Simulation summary

Calculations on AlB2-type MgB2 in P6/mmm, No. 191 with DFT-PBEsol yield a basal-plane ρλ of 8.292 10⁻¹⁶ Ω m² and a c-axis resistivity scaling figure of merit (ρ0λ) of 10.59 10⁻¹⁶ Ω m². With DFT-PBEsol, we obtain for ZrTiGe2 in R-3m, No. 166 a basal-plane ρλ of 46.09 10⁻¹⁶ Ω m². With DFT-r2SCAN, we obtain for Li in Im-3m (-1.5% biaxial strain in the (001) plane) a basal-plane ρλ of 9.622 10⁻¹⁶ Ω m², a c-axis resistivity scaling figure of merit (ρ0λ) of 9.659 10⁻¹⁶ Ω m², an elastic strain energy of 0.084 meV/atom and a half-trace of the in-plane stress tensor (compression negative) of -0.108 GPa. With DFT-r2SCAN, we obtain for TiMoCu2 in P4mm, No. 99 a basal-plane ρλ of 9.973 10⁻¹⁶ Ω m² and a c-axis resistivity scaling figure of merit (ρ0λ) of 19.86 10⁻¹⁶ Ω m². Calculations on fluorite-type LaH2 in Fm-3m, No. 225 (+3% equibiaxial strain in (001)) with DFT-r2SCAN yield a basal-plane ρλ of 18.31 10⁻¹⁶ Ω m², a c-axis resistivity scaling figure of merit (ρ0λ) of 16.49 10⁻¹⁶ Ω m², an elastic strain energy of 7.557 meV/atom and a half-trace of the in-plane stress tensor (compression negative) of 2.698 GPa. With DFT-PBEsol, we obtain for Ca2N in R-3m (at 1 GPa) a basal-plane ρλ of 21.49 10⁻¹⁶ Ω m² and a c-axis resistivity scaling figure of merit (ρ0λ) of 218.9 10⁻¹⁶ Ω m². Calculations on Ti2Ag in I4/mmm with DFT-r2SCAN yield a basal-plane ρλ of 18.06 10⁻¹⁶ Ω m² and a c-axis resistivity scaling figure of merit (ρ0λ) of 10.78 10⁻¹⁶ Ω m². With PBE+D3(BJ), we obtain for α-Ca (-4.5% equibiaxial strain in (001)) a basal-plane ρλ of 13.35 10⁻¹⁶ Ω m², a c-axis resistivity scaling figure of merit (ρ0λ) of 14.04 10⁻¹⁶ Ω m², an elastic strain energy of 12.05 meV/atom and a half-trace of the in-plane stress tensor (compression negative) of -1.173 GPa. Calculations on B1 TaC ((001)-plane biaxial strain: +1%, cell clamped out of plane) with DFT-PBEsol yield a basal-plane ρλ of 6.990 10⁻¹⁶ Ω m², a c-axis resistivity scaling figure of merit (ρ0λ) of 7.047 10⁻¹⁶ Ω m², an elastic strain energy of 6.145 meV/atom and a half-trace of the in-plane stress tensor (compression negative) of 8.732 GPa. With DFT-PBEsol, we obtain for TiH2 in I4/mmm, No. 139 (keeping the ZrH2 lattice) a basal-plane ρλ of 21.28 10⁻¹⁶ Ω m² and a c-axis resistivity scaling figure of merit (ρ0λ) of 18.65 10⁻¹⁶ Ω m². With DFT-r2SCAN, we obtain for rock-salt LaSe in Fm-3m (+1% biaxial strain in the (001) plane) a basal-plane ρλ of 12.26 10⁻¹⁶ Ω m² and a c-axis resistivity scaling figure of merit (ρ0λ) of 11.48 10⁻¹⁶ Ω m². Calculations on hcp Ag (at 4.5 gigapascals) with DFT-PBEsol yield a basal-plane ρλ of 7.725 10⁻¹⁶ Ω m² and a c-axis resistivity scaling figure of merit (ρ0λ) of 8.533 10⁻¹⁶ Ω m². With DFT (LDA), we obtain for hcp Mg in P63/mmc, No. 194 (+1.5% equibiaxial strain in (0001)) a basal-plane ρλ of 9.522 10⁻¹⁶ Ω m² and a c-axis resistivity scaling figure of merit (ρ0λ) of 8.904 10⁻¹⁶ Ω m². Calculations on AuGa2 in Fm-3m, No. 225 (+2.4% strain along [001], no Poisson relaxation) with DFT-r2SCAN yield a basal-plane ρλ of 10.70 10⁻¹⁶ Ω m², a c-axis resistivity scaling figure of merit (ρ0λ) of 9.818 10⁻¹⁶ Ω m², an elastic strain energy of 2.929 meV/atom and a uniaxial stress (+ tensile, − compressive) of 2.159 GPa. Calculations on Al (under uniaxial strain of +2% in the [001] direction) with vdW-DF yield a basal-plane ρλ of 5.133 10⁻¹⁶ Ω m², a c-axis resistivity scaling figure of merit (ρ0λ) of 4.943 10⁻¹⁶ Ω m², an elastic strain energy of 2.191 meV/atom and a uniaxial stress (+ tensile, − compressive) of 1.446 GPa. With DFT-PBEsol, we obtain for IrCuAl2 in P4/mmm, No. 123 (keeping the NiCuAl2 lattice) a basal-plane ρλ of 16.36 10⁻¹⁶ Ω m² and a c-axis resistivity scaling figure of merit (ρ0λ) of 7.981 10⁻¹⁶ Ω m². Calculations on ZrNb2CN2 in I4/mmm, No. 139 with DFT-PBEsol yield a basal-plane ρλ of 5.915 10⁻¹⁶ Ω m², a c-axis resistivity scaling figure of merit (ρ0λ) of 13.37 10⁻¹⁶ Ω m², a Poisson's ratio νH in the Hill approximation of 0.267, a longitudinal sound velocity vl (polycrystalline) of 8.063 km s⁻¹, a speed of sound (shear waves, polycrystal) of 4.549 km s⁻¹ and a Debye temperature ΘD from the average sound velocity of 673.9 K. Calculations on AlB2-type TaB2 in P6/mmm with optB86b-vdW yield a basal-plane ρλ of 5.869 10⁻¹⁶ Ω m² and a c-axis resistivity scaling figure of merit (ρ0λ) of 5.806 10⁻¹⁶ Ω m². With DFT-PBEsol, we obtain for HfTiN2 in P-6m2, No. 187 a basal-plane ρλ of 23.35 10⁻¹⁶ Ω m², a c-axis resistivity scaling figure of merit (ρ0λ) of 8.251 10⁻¹⁶ Ω m², a Poisson's ratio νH in the Hill approximation of 0.262, a longitudinal sound velocity vl (polycrystalline) of 6.945 km s⁻¹, a speed of sound (shear waves, polycrystal) of 3.945 km s⁻¹ and a Debye temperature ΘD from the average sound velocity of 598.3 K. With DFT-PBEsol, we obtain for L12 ScAl3 (+2.4% equibiaxial strain in (111)) a basal-plane ρλ of 12.80 10⁻¹⁶ Ω m², a c-axis resistivity scaling figure of merit (ρ0λ) of 13.22 10⁻¹⁶ Ω m², an elastic strain energy of 11.72 meV/atom and a half-trace of the in-plane stress tensor (compression negative) of 4.436 GPa. Calculations on TiWN2 in P-6m2, No. 187 with DFT-r2SCAN yield a basal-plane ρλ of 42.61 10⁻¹⁶ Ω m² and a c-axis resistivity scaling figure of merit (ρ0λ) of 78.35 10⁻¹⁶ Ω m². Calculations on KAu2 in P6/mmm, No. 191 with DFT-PBEsol yield a basal-plane ρλ of 17.59 10⁻¹⁶ Ω m² and a c-axis resistivity scaling figure of merit (ρ0λ) of 97.78 10⁻¹⁶ Ω m². With DFT-PBEsol, we obtain for TiAl in P-3m1, No. 164 a basal-plane ρλ of 8.377 10⁻¹⁶ Ω m² and a c-axis resistivity scaling figure of merit (ρ0λ) of 29.81 10⁻¹⁶ Ω m². Calculations on CsS2 in I4/mmm, No. 139 with DFT-r2SCAN yield a basal-plane ρλ of 37.09 10⁻¹⁶ Ω m² and a c-axis resistivity scaling figure of merit (ρ0λ) of 10.89 10⁻¹⁶ Ω m².